Q: What does r²SCAN+rVV10 give for CsNiP (Cmcm)?
A: The largest local moment is 0.43 Bohr magnetons, the μ_0M_s is 0.00 T, the Fermi-level spin polarization magnitude is 0.0 % and the energetic preference for ferromagnetism over the lowest-lying alternative ordering is -7 meV per magnetic atom.